DFT results

r²SCAN+rVV10 gives GaInLi₂Se₆Si₂Te₂ [P1, #1] a density of 4.44 g/cm³, an energy above competing phases of 29 meV/atom and a cohesive energy of 3.54 eV/atom.
HSEsol predicts that CsNO₃ [R3m, #160] has a computed least direct gap of 5.36 eV, a computed band gap with spin-orbit coupling of 5.36 eV, a density of 3.16 g/cm³ and an energy above competing phases of -156 meV/atom. Experiment gives CsNO3 (P31) a density of 3685 kg/m³, or 3.685 g/cm³ (298 K).
r²SCAN+U gives Bi₂Mg₅NiO₉ [Aem2, #39] a density of 6.27 g/cm³ and an energy above competing phases of 54 meV/atom.
RPBE gives a (101̄0)-oriented surface of Bi₂HfSc [P3̄m1, #164] an adsorption energy of N by RPBE of -1.02 eV.
r²SCAN+rVV10 predicts that BaCaGeO₄ [Pnma, #62] has a volume of 16.9 Å³/atom.
DFT (r2SCAN) gives N₆O₃Zr₈ [R3̄m, #166] a volume of 12.3 Å³/atom.
DFT (r2SCAN) gives Ge₄H₃La₃Mg₂Sc₂Sr [P4/nmm, #129] a computed band gap of 0.00 eV.
DD-r²SCANH with spin-orbit coupling gives CsO₈ScW₂ [P3̄m1, #164] an excess of the least direct gap over the band gap by DD-r2SCANH of 0.05 eV.
DFT (r2SCAN) predicts that AuAl [P213] has an energy of formation of -0.31 eV/atom. In the lab, AuAl (phase not stated) shows a formation enthalpy of -18.5 kcal/mol (298 K).
DFT (r2SCAN) gives NiRu [Pmmn, #59] a shear modulus of 143 GPa and a Young's modulus of 363 GPa.
DFT (r2SCAN) gives a (101̄0)-oriented surface of MoO₆W [P3m1, #156] a surface energy of 0.55 J/m2.
DFT (r2SCAN) gives CsTa5W2Si14N28 [Pm] (remark: without spin-orbit coupling) a computed band gap of 0.09 eV.
vdW-DF3-opt2 predicts that Pb₃S₄Ta₂ [R3̄m, #166] has a volume of 22.7 Å³/atom.
DFT (r2SCAN) predicts that a neutral nickel vacancy defect (VNi) in LuNi₃ [P4̄m2, #115] has a change of the net moment by a vacancy of -0.75 μB.
DFT (r2SCAN) predicts that AlCoY [Pnma, #62] has a volume of 18.4 Å³/atom.
r²SCAN+rVV10 predicts that a (101)-oriented surface of MgSb₂ [Immm, #71] has a work function of 3.98 eV.